BEEF-vdW on rescaled rev-vdW-DF2 geometries run on single Ti_Si defect 1.5 Å beneath the Si-terminated CoSi₂(111) surface (remark: the same calculation in rev-vdW-DF2 missed its lab check on pure metals; the thin clean slab is slightly more stable with its upper planes slid) finished: substitution energy (Ti taken from solid Ti, Si returned to solid Si) = -0.19 eV, segregation energy (from the like site 6.1 Å deep, negative if this site is favored) = -0.03 eV
r2SCAN molecular dynamics run on initially bare Si(100), with buckled dimers (p(2×2)), then modified (added HF: 6.8 per nm²), recoil ejection of F from the surface, kick along the outward normal to the F atom, which has 1 F-Si bond to the surface and is outermost, 1.18 nm² cell at 0 K, one trajectory after a recoil of 8.629 eV finished: magnetic moment within the F's atomic spheres (at 75.25 fs) = 0.59 μB
RPBE-D3//r2SCAN+rVV10 run on SiH₃(NiPr₂) adsorbate on β-phase Si₃N₄(0001) with 6.0 F and 6.0 NH per nm², molecularly adsorbed at 0.67 per nm² (remark: not checked against measurements) finished: adsorption energy (negative if bound) = -0.53 eV
HSE06-D3//r2SCAN+rVV10 run on CoCp(CO)2 adsorbed on bare Cu2O(111), molecularly adsorbed at 0.81 per nm² (remark: not checked against measurements; the surface is metastable, as it has a lower form; a bond of the surface opens) finished: adsorption energy (negative if bound) = -1.84 eV
transition-state theory on optB88-vdW//r2SCAN+rVV10 run on clean Mo(110), reaction [C4H9S]* + TaCl5 → Cl* + [C4H9S]TaCl4 at a full inhibitor layer of butanethiol (bound by BuSH → C4H9S* + ½ H2; 5.9 per nm²), 1.54 nm² slab cell, gas phase at 10 Pa (remark: not checked against measurements; an inhibitor lifts off the surface, over an unknown barrier; from a constrained structure, not a true saddle; includes a rearrangement of the surface; the top may be a constrained point on the way into the layer; with estimated vibrations) finished: Arrhenius activation energy of the reaction from the adsorbed state (400 °C) = 2.11 eV, log10 of the rate constant of the reaction from the adsorbed state in s⁻¹ (400 °C) = -3.2, log10 of the reaction probability per collision (400 °C) = -15.2
transition-state theory on rev-vdW-DF2//r2SCAN+rVV10 run on bare Cu(111), reaction HfCp(NMe2)3 → Hf(C5H5)(NMe2)2* + NMe2* (HfCp(NMe2)3 = (cyclopentadienyl)tris(dimethylamido)hafnium) at a full inhibitor layer of trichloro(propyl)silane (bound by Si(nPr)Cl3 → SiC3H7Cl2* + Cl*; 2.0 per nm²), 1.48 nm² cell, gas at 10 Pa (remark: not checked against measurements; a product has no bond to the surface, and might desorb; an unconfirmed saddle; other bonds change too; the inhibitors move aside, over an unknown barrier; the product can fall back, so it assumes a further step that takes 1 s; with estimated vibrations) finished: log10 of the net rate per site in s⁻¹, ignoring competing reactions (150 °C) = -16.8, log10 of the net rate per site in s⁻¹, ignoring competing reactions (250 °C) = -16.0, log10 of the net rate per site in s⁻¹, ignoring competing reactions (350 °C) = -16.2
optB88-vdW//rev-vdW-DF2 run on loss of one H atom from adsorbed CH₃C(C)CH₃ to the Ru(101̄5) surface, leaving CH₃C(C)CH₂* and H* (remark: the same calculation in rev-vdW-DF2 missed its lab check) finished: activation barrier from the adsorbed reactant = 0.07 eV
r2SCAN+rVV10 run on rutile-phase TiO₂ with 1 substitutional Zr on the Ti sublattice per 8-formula-unit supercell, (110) layer locked in plane to the RuO₂ lattice, P1 space group, parent rutile cell with b ≥ a (remark: this method missed its lab check; functionals give different space groups; for one orientation of the dopants; the cell is polar, so this may be a frozen ferroelectric's response; r2SCAN+rVV10 missed a lab check of how strain shifts anatase's soft mode; undoped rutile TiO2 comes out much too soft) finished: soft-mode frequency along a = 66 cm-1, soft-mode frequency along b = 26 cm-1, soft-mode frequency along c = 26 cm-1, soft-mode share of the ionic permittivity along a = 0.14, soft-mode share of the ionic permittivity along b = 0.29, soft-mode share of the ionic permittivity along c = 0.66
B2GP-PLYP-D3(BJ)//ωB97X-D3(BJ) run on gaseous SnH(OMe)2, name: hydridodimethoxotin (remark: not checked against measurements) finished: vertical ionization energy = 8.21 eV, adiabatic ionization energy = 7.28 eV, vertical electron affinity = 1.78 eV, adiabatic electron affinity = 2.54 eV, anion vertical detachment energy = 3.19 eV
rev-vdW-DF2//r2SCAN+rVV10 run on a-Al₂O₃ slab with 7.2 surface OH per nm², reaction [C5H7O2]* + Mo(PhEt)2 → [C5H7O2]Mo(PhEt)* + PhEt (Mo(PhEt)2 = bis(ethylbenzene)molybdenum) at a full inhibitor layer of acetylacetone (enol) (bound by Hacac + OH* → C5H7O2* + H2O; 3.6 per nm²), surface cell area 1.11 nm² (remark: not checked against measurements; from a constrained structure, not a true saddle; one patch of a glass that a learned potential made; the slab has a lower form; the top may be a constrained point on the way into the layer; the true top may be higher) finished: transition-state energy (relative to the separated reactants) = 1.75 eV
rev-vdW-DF2 run on CHNCC adsorbed on the Al/Co-terminated CoAl(110) surface finished: net Bader charge on the adsorbate = -1.50 e, work function change on adsorption (one adsorbate per 0.91 nm²) = 0.11 eV, highest harmonic wavenumber of the adsorbate = 2975 cm-1
r²SCAN run on amorphous In-Ga-Zn oxide (In:Ga:Zn = 10:1:1), In atom (bonded to 6 O; 2.79 Å from the defect) at an O vacancy holding two H (charge +2; as one H on metal and a hydroxyl; the missing O was bonded to 4 In; nearest metals In at 2.1 Å, In at 2.2 Å, In at 2.3 Å, In at 2.3 Å and In at 3.4 Å) (remark: such values missed their lab check, which had only other elements; a learned potential made the glass; the sign means little, as η is near 1) finished: quadrupole coupling C_Q of ¹¹⁵In = 105 MHz, field-gradient asymmetry η = 0.91
HSE run on B2 ScAg [Pm-3m], r2SCAN structure finished: product ρλ of resistivity and mean free path (constant mean free path) = 9.40 ×10⁻¹⁶ Ω m²
B2GP-PLYP-D3(BJ)//ωB97X-D3(BJ) run on gas-phase ion-pair formation e⁻ + GeMeBr2 → GeMeBr⁺ + Br⁻ + e⁻ (remark: not checked against measurements) finished: thermochemical threshold energy at 0 K = 7.45 eV
r²SCAN run on ferroelectric LiTaO3 [R3c], Mo on Li's site finished: Bader charge of the Mo atom (defect charge +5) = 2.89 e, Bader charge of the Mo atom (defect charge +4) = 2.62 e, Bader charge of the Mo atom (defect charge +3) = 2.31 e, Bader charge of the Mo atom (defect charge +2) = 1.95 e, Bader charge of the Mo atom (defect charge +1) = 1.69 e, Bader charge of the Mo atom (defect charge -1) = 1.19 e
transition-state theory on r2SCAN+rVV10 run on a-SiO₂ slab with 4.1 surface OH per nm², reaction OctSH → C8H17S* + H* (by S-H scission, opening one of the surface's Si-O bonds; OctSH = 1-octanethiol), 2.90 nm² slab cell, gas phase at 10 Pa (remark: this method missed its lab check on sticking probabilities; a lower path may exist; one patch of a glass that a learned potential made; the product can fall back, so it assumes a further step that takes 1 s; the slab has a lower form; with estimated vibrations) finished: log10 of the net rate per site in s⁻¹, ignoring competing reactions (150 °C) = -11.9, log10 of the net rate per site in s⁻¹, ignoring competing reactions (250 °C) = -12.3, log10 of the net rate per site in s⁻¹, ignoring competing reactions (350 °C) = -12.8, log10 of the net rate per site in s⁻¹, ignoring competing reactions (450 °C) = -13.1